HSE gives IrPuH3 (P-1) a calculated smallest direct band-gap energy E_g,dir of 0.81 eV.

r²SCAN gives LiEuPS4 (I41/acd) a heat of formation of -1.29 eV per atom.

r²SCAN gives Ti3Ru4Ga (R-3m) a V/N of 14.1 Å^3/atom.

HSE gives MnBaCl5 (Cc) a size of the largest magnetic moment inside any manganese atomic sphere of 3.70 μB.

r²SCAN gives ScNiIn2 (I4/mmm) a reflectance at 450 nm of 55 %, a reflectance at 550 nm of 57 %, a reflectance at 633 nm of 61 % and a reflectance at 650 nm of 61 %.

r²SCAN predicts that Ni2Th2Te (C2/m) has an absorptive part of the interband relative permittivity at 3 eV of 15 and an absorptive part of the interband relative permittivity at 5 eV of 9.7.

r²SCAN gives CuGdCaSe2S (Cmcm) a mean energy of the filled selenium 4p states measured from the valence band edge of -2.58 eV, a S 3p PDOS per atom integrated over occupied states of 5.0 and a mean energy of the filled sulfur 3p states measured from the valence band edge of -3.45 eV.

r²SCAN+rVV10 predicts that C28H28Cl2Sn2 (P-1) has a V/N of 10.6 Å^3/atom.